DFT results

We ran r2SCAN meta-GGA on Cr_Pb (6-fold site) in tetragonal Pb3O4 (substitution level 1/12) and found that its substitution energy is -2.89 eV.
We ran rVV10 on Br_S (next to 2 Sn and 1 Ti) in ZrTiSn2S8 (space group P2/m) (substitution level 1/16) and found that its substitution energy is -0.88 eV.